{"formula": "non-crystalline In-Ga oxide of metal composition In:Ga = 1:2", "case": "O atom (bonded to 2 In and 2 Ga; to 2 In and 1 Ga without the defect; 3.77 Å from the defect) at an O vacancy (charge +2; the missing O was bonded to 3 In and 1 Ga; nearest metals In at 2.3 Å, In at 2.3 Å, Ga at 2.5 Å, In at 2.9 Å and Ga at 3.6 Å)", "xc": "HSE06 on r2SCAN geometries", "remark": "such values missed their lab check; a learned potential made the glass; includes a lasting rearrangement of the glass", "¹⁷O C_Q [MHz]": 3.14}
{"formula": "amorphous Ga-Zn oxide (Ga:Zn = 5:1)", "case": "O atom (bonded to 3 Ga; 2.92 Å from the defect) at an O vacancy (charge 0; the missing O was bonded to 3 Ga; nearest metals Ga at 1.5 Å, Ga at 1.6 Å, Ga at 2.1 Å, Ga at 3.6 Å and Ga at 3.7 Å)", "xc": "r²SCAN", "remark": "such values missed their lab check; a learned potential made the glass", "¹⁷O C_Q [MHz]": 3.98, "electric field gradient asymmetry parameter": 0.71}
{"formula": "adsorbate-free AlN(10-10)", "case": "etch step CCl4(g) → CCl3 (on 2 Al) + Cl (on 1 Al), where the CCl3 is held only through its Cl, with no bond from its C to the surface (CCl4 breaking its C-Cl bond), lateral cell size: 0.93 nm²", "xc": "r2SCAN+rVV10", "remark": "a far lower form of the product probably exists", "ΔZPE of reaction, from isolated reactants to product [eV]": -0.01}
{"formula": "MoSi2", "sg": "I4/mmm", "case": "cleavage through a sheet of N on Si sites in the (001) plane, C11b structure, 2.44 N per nm² or 1 per 4 primitive cells of the plane, neutral cell, cut between atomic planes 1.33 Å apart, with Si outermost on both sides", "xc": "RPBE on rescaled r2SCAN geometries", "remark": "not checked against measurements", "E_seg per N atom (bulk → relaxed cleavage surface, negative values weaken cohesion) [eV]": -2.45, "change in relaxed work of separation ΔW_sep/W_sep,0 relative to the pure crystal [%]": -21.6, "Griffith work of fracture after relaxation (both fracture surfaces together) [J/m^2]": 3.41}
{"formula": "MgO (magnesium monoxide)", "sg": "Fm-3m", "case": "Na_i defect, N_defect = 1e20 cm^-3, charge state +1, free-carrier scattering omitted", "xc": "HSE06 (partly with r2SCAN force constants) + T-matrix and Boltzmann transport", "remark": "the same calculation in r2SCAN missed its lab check on dopants that give free carriers; the defect's scattering is probably a little low; may not be converged in the phonon mesh", "lattice thermal conductivity κL at 300 K with the defect modeled as a massless force-constant perturbation [W/m-K]": 34.5}
{"formula": "iPr-amd adsorbed on Al/Cu-terminated η2-CuAl(001) (axes b < c < a)", "case": "iPr-amd: N,N'-diisopropylacetamidinate", "xc": "RPBE//rev-vdW-DF2", "remark": "the same calculation in rev-vdW-DF2 missed its lab check", "formation energy referenced to gas-phase CH4, NH3 and H2 [eV]": 7.56}
{"formula": "non-crystalline In-Zn oxide of metal composition In:Zn = 2:1", "case": "In atom (bonded to 5 O at 2.07 to 2.23 Å), defect-free, melt-quenched sample 7", "xc": "r²SCAN", "remark": "such values missed their lab check, which had only other elements; a learned potential made the glass; the sign means little, as η is near 1", "QCC C_Q for In-115 [MHz]": 228, "electric field gradient asymmetry parameter": 0.94}
{"formula": "amorphous InGaZnO4 with 6.9 OH per nm²", "case": "band of the O-H stretch of weakly hydrogen-bonded OH bonded to two Zn (the lower in wavenumber of 2 such; one mode per cell) at the reacting site before the step O-MoO2Cl* + H2O → O-MoO2(OH)* + HCl (earlier: MoO2Cl2 binds at O-H and loses Cl as HCl), 1.2 nm² cell", "xc": "rev-vdW-DF2", "remark": "not checked against measurements; one small patch, and a learned potential made the glass", "infrared intensity per cell for polarization perpendicular to the surface [km/mol]": 6.4}
{"formula": "reaction CO* → C* + O* on Si-terminated NbSi2(10-12) precovered with 11.7 O per nm²", "case": "periodic surface cell of 1.53 square nanometres", "xc": "r2SCAN+rVV10//rev-vdW-DF2", "remark": "the same calculation in rev-vdW-DF2 missed its lab check on clean surfaces' barriers; the layer has a lower arrangement that the search missed; the surface itself rearranges; may include a further rebuilding of the surface", "difference in gas-referenced transition-state energy between the covered and clean surfaces (covered − clean) [eV]": -1.00}
{"formula": "CuAl2", "sg": "I4/mcm", "case": "C16 structure, in tension along [110], other stresses relaxed", "xc": "RPBE", "remark": "not checked against measurements; the functionals may not fail in the same way; in r2SCAN an instability sets in before the peak", "engineering strain at the peak of the tensile stress–strain curve [%]": 13.7}
{"formula": "Fe interstitial in hydrogenated amorphous silicon carbonitride (a-SiCN:H, 39 at.% H)", "case": "defect charge +1, EF at mid-gap, mean over cells (lowest-energy site in each)", "xc": "PBEsol on r2SCAN geometries", "remark": "not checked against measurements; the glass is a bond-switching model; the glass settled further in some cells", "solution energy with bulk iron as the reference state [eV]": 3.09, "E_sol (ref. free Fe atom) [eV]": -2.56}
{"formula": "amorphous In-Ga oxide (In:Ga = 1:5)", "case": "Ga atom (bonded to 5 O at 1.88 to 2.13 Å), defect-free, quenched sample 8", "xc": "HSE06 on r2SCAN geometries", "remark": "such values missed their lab check; a learned potential made the glass", "⁷¹Ga NMR quadrupolar coupling parameter C_Q [MHz]": 14.0}